DFT results

ilmenite-type zinc metagermanate (space group R-3, no. 148), (0001)-plane biaxial strain: +1.2% | DSH | calculated direct band gap: 5.611 eV